Q: What does GGA-PBEsol give for the (010) facet of FeNiB<sub>2</sub> in P2<sub>1</sub>/m (4.5 Å thick film) (remark: doubtful)?
A: The surface energy γ is 3.33 J/m2.